formula; system; method; result
gaseous mmp; name: 1-methoxy-2-methyl-2-propoxyl radical; ωB97X-D3(BJ); "lowest Hirshfeld group spin population ρ_s(CH3) 0.00; maximum Hirshfeld spin population on a single CH3 group 0.07; lowest integrated spin density on a single O atom (Hirshfeld partitioning) 0.02; highest Hirshfeld spin population among the oxygen atoms 0.78; unpaired spin population on the CH2 group from Hirshfeld analysis 0.06; net Hirshfeld spin on the carbon centre with no bonded hydrogen neighbours 0.04"
gaseous iPrCpH⁺; doublet, cation of: 1-isopropylcyclopentadiene; ωB97X-D3(BJ); "lowest Hirshfeld group spin population ρ_s(CH3) 0.01; maximum Hirshfeld spin population on a single CH3 group 0.04; lowest Hirshfeld group spin population ρ_s(CH) 0.03; maximum Hirshfeld spin population on a single CH group 0.39; net Hirshfeld spin on the carbon centre with no bonded hydrogen neighbours 0.28; unpaired spin population on the CH2 group from Hirshfeld analysis 0.04"